First-principles data

When trigonal BaSrSi<sub>4</sub> (P-3m1) is calculated with PBE, the D(E) averaged from about 0.2 eV below to about 0.2 eV above E<sub>F</sub> is 0.266 states/eV per atom, the Voigt–Reuss–Hill shear modulus is 36.00 GPa, the VRH Young's modulus is 88.00 GPa, the elastic stiffness coefficient c<sub>11</sub> is 119.5 GPa, the elastic stiffness coefficient c<sub>12</sub> is 39.28 GPa and the elastic stiffness coefficient c<sub>13</sub> is 27.02 GPa.
We ran vdW-DF-cx on rhombohedral TaHf<sub>3</sub>N<sub>4</sub> (R-3m) (at 1.5 GPa) and found that its D(E) averaged from about 0.2 eV below to about 0.2 eV above E<sub>F</sub> is 0.341 states/eV per atom.
We ran PBEsol on tetragonal TiNbCuAl<sub>5</sub> (P4/mmm) ((001) biaxial strain, ε = -1%) and found that its D(E) averaged from about 0.2 eV below to about 0.2 eV above E<sub>F</sub> is 0.690 states/eV per atom, its E(ε) − E(0) is 2.828 meV per atom and its mean in-plane stress (negative in compression) is -2.931 GPa.
When V2Se5 (I4/mmm) (at 1.5 GPa) is calculated with r2SCAN, the D(E) averaged from about 0.2 eV below to about 0.2 eV above E<sub>F</sub> is 0.692 states/eV per atom.
We ran WC on RbAu3BrICl2 (P4/mmm) and found that its D(E) averaged from about 0.2 eV below to about 0.2 eV above E<sub>F</sub> is 0.251 states/eV per atom.
When rhombohedral Pb<sub>5</sub>C<sub>4</sub>Ge (R3m) is calculated with PBE+D3(BJ), the D(E) averaged from about 0.2 eV below to about 0.2 eV above E<sub>F</sub> is 0.188 states/eV per atom.
When PdNi (P-3m1) is calculated with PBEsol, the D(E) averaged from about 0.2 eV below to about 0.2 eV above E<sub>F</sub> is 2.010 states/eV per atom, the mean Fermi speed is 1.965 10⁵ m/s, the spin polarisation of the electronic states near the Fermi level is -75.22 % and the largest on-site spin moment is 0.848 μ_B.
When orthorhombic IrAgCuIn (Pmmm) ((001) biaxial strain, ε = -0.75%) is calculated with r2SCAN, the D(E) averaged from about 0.2 eV below to about 0.2 eV above E<sub>F</sub> is 0.254 states/eV per atom, the mean Fermi speed is 7.234 10⁵ m/s, the E(ε) − E(0) is 1.495 meV per atom and the mean in-plane stress (negative in compression) is -1.964 GPa.
When FeCoNi2 (F-43m) is calculated with PBE, the D(E) averaged from about 0.2 eV below to about 0.2 eV above E<sub>F</sub> is 1.132 states/eV per atom, the mean Fermi speed is 2.198 10⁵ m/s, the spin polarisation of the electronic states near the Fermi level is -70.76 % and the largest on-site spin moment is 2.722 μ_B.
We ran PBE on orthorhombic Ni<sub>3</sub>Pd<sub>3</sub>Sn<sub>2</sub> (Pmm2) and found that its D(E) averaged from about 0.2 eV below to about 0.2 eV above E<sub>F</sub> is 0.623 states/eV per atom.
When In5N2P3 (Cm) (-1% biaxial strain in the (11-20) plane) is calculated with TPSS, the D(E) averaged from about 0.2 eV below to about 0.2 eV above E<sub>F</sub> is 0.084 states/eV per atom.
We ran PBE on monoclinic NbWMo<sub>2</sub> (Pm) ((001) biaxial strain, ε = -3%) and found that its D(E) averaged from about 0.2 eV below to about 0.2 eV above E<sub>F</sub> is 0.463 states/eV per atom, its E(ε) − E(0) is 36.27 meV per atom and its mean in-plane stress (negative in compression) is -11.83 GPa.
We ran PBE on rhombohedral InGaNAs (R3m) (uniaxially strained by -1% along [0001]) and found that its D(E) averaged from about 0.2 eV below to about 0.2 eV above E<sub>F</sub> is 0.099 states/eV per atom, its E(ε) − E(0) is 0.855 meV per atom and its uniaxial stress (tension positive) is -1.450 GPa.
We ran RPBE on Fe2CoPd (P4/mmm) (+0.8% uniaxial strain along [100]) and found that its D(E) averaged from about 0.2 eV below to about 0.2 eV above E<sub>F</sub> is 0.621 states/eV per atom, its mean Fermi speed is 3.697 10⁵ m/s, its spin polarisation of the electronic states near the Fermi level is -56.62 %, its largest on-site spin moment is 3.012 μ_B, its E(ε) − E(0) is 0.489 meV per atom and its uniaxial stress (tension positive) is 1.417 GPa.
We ran PBE on monoclinic Cr<sub>4</sub>HfVC<sub>4</sub> (C2/m) and found that its D(E) averaged from about 0.2 eV below to about 0.2 eV above E<sub>F</sub> is 0.835 states/eV per atom, its spin polarisation of the electronic states near the Fermi level is 2.69 % and its largest on-site spin moment is 0.806 μ_B.
We ran r2SCAN on hexagonal manganese(II) telluride (P6<sub>3</sub>/mmc) ((0001) biaxial strain, ε<sub>∥</sub> = +2.4%, ε<sub>⊥</sub> = 0) and found that its D(E) averaged from about 0.2 eV below to about 0.2 eV above E<sub>F</sub> is 0.770 states/eV per atom, its mean Fermi speed is 3.643 10⁵ m/s, its spin polarisation of the electronic states near the Fermi level is -41.88 % and its largest on-site spin moment is 3.361 μ_B. When unstrained MnTe (NiAs type, P63/mmc) is measured, the ordered moment is 5 μB (for Mn).
When alpha-tantalum metal is calculated with r2SCAN, the D(E) averaged from about 0.2 eV below to about 0.2 eV above E<sub>F</sub> is 1.307 states/eV per atom and the mean Fermi speed is 5.958 10⁵ m/s.
We ran PBEsol on orthorhombic AuIn<sub>8</sub>Sb (C222) (using the AuSn<sub>8</sub>Sb cell parameters) and found that its D(E) averaged from about 0.2 eV below to about 0.2 eV above E<sub>F</sub> is 0.475 states/eV per atom.
When monoclinic PtPd<sub>2</sub>Ni<sub>3</sub>Si<sub>3</sub> (Pm) ((001) biaxial strain, ε = +2%) is calculated with optB88-vdW, the D(E) averaged from about 0.2 eV below to about 0.2 eV above E<sub>F</sub> is 0.256 states/eV per atom, the E(ε) − E(0) is 5.077 meV per atom and the mean in-plane stress (negative in compression) is 2.732 GPa.
When cubic TaMnRuAl (F-43m) ((001) biaxial strain, ε = -1.5%) is calculated with PBE, the D(E) averaged from about 0.2 eV below to about 0.2 eV above E<sub>F</sub> is 0.824 states/eV per atom, the mean Fermi speed is 2.136 10⁵ m/s, the spin polarisation of the electronic states near the Fermi level is -87.09 %, the largest on-site spin moment is 0.939 μ_B, the E(ε) − E(0) is 7.310 meV per atom and the mean in-plane stress (negative in compression) is -5.568 GPa.
We ran r2SCAN on anti-NiAs-type niobium mononitride and found that its D(E) averaged from about 0.2 eV below to about 0.2 eV above E<sub>F</sub> is 0.176 states/eV per atom and its mean Fermi speed is 4.536 10⁵ m/s.
We ran LDA on tetragonal ZrBrCl (P4/nmm) (using the TiBrCl cell parameters) and found that its D(E) averaged from about 0.2 eV below to about 0.2 eV above E<sub>F</sub> is 1.183 states/eV per atom.
We ran PBE on orthorhombic VTaO<sub>4</sub> (Cmmm) (remark: doubtful: the average over energy may be far from the value at the Fermi level itself, and can even change the other way) and found that its D(E) averaged from about 0.2 eV below to about 0.2 eV above E<sub>F</sub> is 0.515 states/eV per atom.
When NiAs-type titanium monotelluride (P6<sub>3</sub>/mmc) is calculated with RPBE, the D(E) averaged from about 0.2 eV below to about 0.2 eV above E<sub>F</sub> is 0.635 states/eV per atom.
We ran PBEsol on A15 V<sub>3</sub>Co ((001) biaxial strain, ε = +0.8%) (remark: doubtful) and found that its D(E) averaged from about 0.2 eV below to about 0.2 eV above E<sub>F</sub> is 0.774 states/eV per atom.
We ran PBE on WNbCSi (R3m) (+2.4% biaxial strain in the (0001) plane) and found that its D(E) averaged from about 0.2 eV below to about 0.2 eV above E<sub>F</sub> is 0.730 states/eV per atom, its mean Fermi speed is 3.890 10⁵ m/s, its E(ε) − E(0) is 9.216 meV per atom and its mean in-plane stress (negative in compression) is 4.763 GPa.
We ran PBE on Ca2CrO4 (I4/mmm) (+3% biaxial strain in the (001) plane, other dimensions held) and found that its D(E) averaged from about 0.2 eV below to about 0.2 eV above E<sub>F</sub> is 0.464 states/eV per atom, its spin polarisation of the electronic states near the Fermi level is 99.54 %, its largest on-site spin moment is 1.845 μ_B, its E(ε) − E(0) is 20.65 meV per atom and its mean in-plane stress (negative in compression) is 8.703 GPa.
We ran PBEsol on trigonal CoAg (P3m1) ((0001) biaxial strain, ε = -1.5%) and found that its D(E) averaged from about 0.2 eV below to about 0.2 eV above E<sub>F</sub> is 0.520 states/eV per atom, its mean Fermi speed is 5.277 10⁵ m/s, its spin polarisation of the electronic states near the Fermi level is -42.51 %, its largest on-site spin moment is 1.767 μ_B, its E(ε) − E(0) is 7.040 meV per atom and its mean in-plane stress (negative in compression) is -5.621 GPa.
We ran PBE+D3(BJ) on trigonal NbPtSSe<sub>3</sub> (P3m1) and found that its D(E) averaged from about 0.2 eV below to about 0.2 eV above E<sub>F</sub> is 0.490 states/eV per atom.
We ran LDA on cubic tellurium (Pm-3m) (starting from the C2/m structure) and found that its D(E) averaged from about 0.2 eV below to about 0.2 eV above E<sub>F</sub> is 0.536 states/eV per atom and its mean Fermi speed is 16.42 10⁵ m/s.
When FeCoMn2 (Fm-3m) is calculated with PBEsol, the D(E) averaged from about 0.2 eV below to about 0.2 eV above E<sub>F</sub> is 0.989 states/eV per atom, the mean Fermi speed is 2.677 10⁵ m/s, the spin polarisation of the electronic states near the Fermi level is 76.03 %, the Voigt–Reuss–Hill shear modulus is 106.3 GPa, the VRH Young's modulus is 277.3 GPa and the elastic stiffness coefficient c<sub>11</sub> is 313.6 GPa.
When trigonal TaSbCl (P3m1) is calculated with r2SCAN, the D(E) averaged from about 0.2 eV below to about 0.2 eV above E<sub>F</sub> is 0.407 states/eV per atom and the mean Fermi speed is 5.560 10⁵ m/s.